Computed values

## trigonal ScGa2N3 (P3m1)
DFT (PBEsol) results
lowest optical-branch frequency at the BZ center (negative for an imaginary mode): 97.69 cm^-1

## monoclinic ZrSi7C8 (Pm)
r2SCAN meta-GGA results
remark: doubtful
harmonic mean of the directional hole effective masses: 1.579 m_e